Computed values

We ran PBEsol on HSE06 geometries on an aluminum dopant on a germanium site adjacent to a fluorine dopant on an oxygen site in α-quartz GeO₂ in P3₁21 (charge -1, spin 1/2, about C1 symmetry, nucleus: Ge with 3 O at 1.79 Å, with the most spin) (remark: this charge is never the stable one) and found that its CQ(⁷³Ge) is 13.8 MHz and its atomic spin population (Voronoi partitioning) is 0.396 electrons.